Computed values

Formula & Space group & Case & Functional & Remark & Ideal compressive strength (first maximum of the true stress) [GPa] & Compressive ε$_{eng}$ at σ$_{peak}$ [%] \\
\hline
Ru & Fm-3m & in compression along [100], other stresses relaxed & PBEsol & not checked against measurements; in r2SCAN an instability sets in before the peak & 50.4 & 15 \\